| formula | case | method | remark | result |
|---|---|---|---|---|
| Cl_i at the NiSi(212)/Si(001) interface | 1.69 x 10^14 cm^-2 | r2SCAN meta-GGA | another sort of site lies lower; an idealized interface; this method failed its lab check | electron barrier height 0.37 eV; barrier height for hole injection from the contact 0.41 eV |
| interface between crystalline Hf3MoC4 and HfO2, with 7 interfacial O atoms per nm² | - | r2SCAN meta-GGA | a learned potential made the glass | separated-electrode WF 5.201 eV |